DFT results

r²SCAN gives Pd3K3P2 (R-3m) a mean atomic volume of 23.7 Å³ per atom.
r²SCAN gives La3Ag9Ga2 (Immm) an ε″ (interband, 0.5 eV) of 87, an ε″ (interband, 0.75 eV) of 66, an ε″ (interband, 1 eV) of 49, an ε″ (interband, 1.25 eV) of 33, an ε″ (interband, 1.5 eV) of 24 and an ε″ (interband, 2 eV) of 15.
r²SCAN predicts that Pt9MgSb2 (P4/mmm) has a NN Pt–Sb separation of 2.78 angstrom, a NN Mg–Pt separation of 2.80 angstrom and a closest Pt–Pt contact distance of 2.80 angstrom.
r2SCAN+rVV10 gives Cd4Te3Se (Pmm2) a main component V_zz of the EFG tensor at Se of 3.46 ×10²¹ V/m² and a (V_xx − V_yy)/V_zz at the Se site of 0.89.
r2SCAN+U predicts that NiCu3F6 (C2/m) has a max. atomic-sphere spin moment m_s of 1.73 Bohr magnetons.
r2SCAN+rVV10 gives Tl2KCl4 (C2/m) a CB effective mass m_e* at 11° from the a* direction of 1.8 mₑ, an electron effective mass along b of 4.6 mₑ and an effective mass m_n* for electrons 11° away from the c axis of 7.1 mₑ.
r²SCAN gives Ag5RhSc6 (Cmmm) a Sc 3d PDOS at E_F (states/eV/Sc atom) of 0.85, a Rh 4d PDOS at E_F (states/eV/Rh atom) of 0.25 and an Ag 4d PDOS at E_F (states/eV/Ag atom) of 0.072.
r2SCAN+rVV10 predicts that C17H18ClNO (P-1) has a C 2p orbital occupancy per atom of 2.8, an occupied C 2p band center relative to the valence band maximum of -5.00 eV, a H 1s orbital occupancy per atom of 0.7, an occupied H 1s band center relative to the valence band maximum of -5.35 eV, an O 2p orbital occupancy per atom of 4.6 and an occupied O 2p band center relative to the valence band maximum of -3.21 eV.
r²SCAN gives PuCe3O8 (Cmmm) a magnetic polarization J of 0.29 T.
r²SCAN gives In3Pt4Sr2Sb (P-4m2) a mean atomic volume of 23.4 Å³ per atom.
r²SCAN predicts that MnMoP (P-62m) has a magnitude of the Mn quadrupole coupling constant of 20.1 MHz and a highest zero-field quadrupole resonance frequency of the Mn nuclei of 5.89 MHz.
r²SCAN predicts that FeMg13 (C2/m) has a mean atomic volume of 21.7 Å³ per atom.
HSE predicts that BaSI (C2/m) has a calculated smallest direct gap of 2.66 eV, a calculated electronic band gap E_g with SOC included of 2.26 eV and a calculated minimum vertical band gap in the presence of SOC of 2.66 eV.
r²SCAN predicts that Zr2S3 (C2/m) has a reflectance dip wavelength of 460 nm and a reflectance at the local minimum of the reflection spectrum of 18 %.
r²SCAN predicts that Ga9Ir2La3 (Immm) has an E_form of -0.67 eV per atom.
r2SCAN+rVV10 shifted to the HSE06 gap predicts that C6H14N4O4S (C2/c) has a threshold energy for direct absorption of 1 per micrometer of 6.51 eV, a calculated energy difference ΔE (absorption onset minus band gap) of 0.08 eV, a threshold energy for direct absorption of 10 per micrometer of 6.82 eV, an α at 589 nm (direct transitions only) of 0.00 per μm and a maximum theoretical PV efficiency for a 0.5-micrometer-thick absorber (direct absorption only) of 0.0 %.
r2SCAN shifted to the HSE06 gap gives Ba2NpO10P2 (C2/m) a RI (long-wavelength limit) of 1.71, an electronic contribution to the dielectric constant of 2.94, a refractive index at a wavelength of 589 nm of 1.74, a double refraction at long wavelengths of 0.078, a Δn(589 nm) of 0.072 and an Abbe number (ν_d) of 44.
r²SCAN gives Sn2La8Si (C2/m) a Sn 5p orbital occupancy per atom of 2.8, a DOS-weighted average of E − E_F over occupied Sn 5p states of -2.00 eV, a Si 3p orbital occupancy per atom of 2.8 and a DOS-weighted average of E − E_F over occupied Si 3p states of -2.10 eV.
HSE gives Cu3P8S6Cl3 (Pnma) a calculated smallest direct gap of 3.00 eV and a calculated electronic band gap E_g with SOC included of 2.95 eV.
HSE predicts that Am3Rb2O6 (C2/m) has a calculated smallest direct gap of 0.49 eV.
r2SCAN+rVV10 gives ThCs2Br2Cl4 (C2/m) a NN Th–Cl separation of 2.68 angstrom, a NN Th–Br separation of 2.85 angstrom and a NN Cs–Cl separation of 3.65 angstrom.
r²SCAN predicts that Al5Ag5Mg2 (Pmmm) has an unscreened Drude plasma frequency ħω_p of 5.28 eV, a minimum unscreened ħω_p over polarizations of 4.87 eV, an energy of the lowest plasmon mode of 11.91 eV, a localised surface plasmon Q factor (−ε_1/ε_2) for 633 nm light of 0.47, a solar absorptance at zero transmittance of 30 % and a T_vis of a 10 nm film of 17 %.
r²SCAN gives Au4Cu5Pt (P4/mmm) an interband ε_2 averaged over 800–2500 nm of 28.
r2SCAN+rVV10 predicts that C19H11NO2 (Pc) has a main component V_zz of the EFG tensor at N of -7.96 ×10²¹ V/m², a (V_xx − V_yy)/V_zz at the N site of 0.11, a magnitude of the N quadrupole coupling constant of 3.93 MHz and a highest zero-field quadrupole resonance frequency of the N nuclei of 3.06 MHz.